Computed values

Calculations on Mg4Ir7Ge6 in Im-3m with DFT (r2SCAN) yield an interband ε_2 at 3 eV of 17 and an interband ε_2 at 5 eV of 8.1.

Calculations on ScNi3CuB in P6/mmm with DFT (r2SCAN) (remark: metallic, and in good metals electrons carry most of the heat) yield a Pugh's ductility index (B/G) of 2.28, a longitudinal sound velocity of 6.28 km s⁻¹, a transverse sound velocity of 3.30 km s⁻¹, an average sound velocity of 3.70 km s⁻¹, a θ_D of 485 K and a minimum lattice thermal conductivity of 1.4 W/(m·K).

Calculations on KUCl4 in C2/c with r2SCAN+U yield an average Bader volume of K of 21.3 Å³, an average Bader volume of U of 20.1 Å³ and an average Bader volume of Cl of 32.0 Å³.

With r2SCAN with spin–orbit coupling, we obtain for CsKPbO3 in Cmcm, No. 63 a magnitude of the valence-band spin splitting of 0.00 meV, a linear spin-splitting coefficient for holes of 0.00 eV Å, a conduction-band spin splitting of 0.00 meV and a spin-splitting coefficient α_CB of 0.00 eV Å.

Calculations on Ba3Ta2S7 in I4/mmm, No. 139 with r2SCAN+rVV10 yield an interband ε_2 at 3 eV of 8.2 and an interband ε_2 at 5 eV of 4.5.

When CaCrO4 (tetragonal, I41/amd) is measured, the formation enthalpy is -1379 kJ/mol. With DFT (r2SCAN), we obtain for calcium chromate(VI) in Cmcm, No. 63 an E_form of -2.5 eV per atom.

With DFT (r2SCAN), we obtain for Ca2LuSbO6 in R-3, No. 148 a calculated spin-orbit-corrected direct band-gap energy of 4.42 eV.

With DFT (r2SCAN), we obtain for Fe2Se3 in C2/m a magnetic Curie temperature of 462 K, a T_MF of 824 K, a Curie–Weiss temperature of -1420 K and a total magnon bandwidth W_mag of 131 meV.

Calculations on Nb2Rh3Pd3 in Pmmm, No. 47 with DFT (r2SCAN) yield an absorption cross section per unit volume of a small sphere in water from 400 to 700 nm of 6.6 μm²/μm³ and an absorption cross section per unit volume of a small sphere in water from 700 to 1350 nm of 2.2 μm²/μm³.

Calculations on Sr3Pd2Cu2Ge4 in Immm, No. 71 with DFT (r2SCAN) yield an absorption cross section per unit volume of a small sphere in water from 400 to 700 nm of 26 μm²/μm³ and an absorption cross section per unit volume of a small sphere in water from 700 to 1350 nm of 9.6 μm²/μm³.

With DFT (r2SCAN), we obtain for La2RuSn2 in C2/m a volume magnetization μ_0M of 0.035 T and a spin polarization at the Fermi level of 20 %.

Calculations on Ba3CdU2S9 in P-3m1, No. 164 with r2SCAN+rVV10 yield an E_form of -1.8 eV per atom.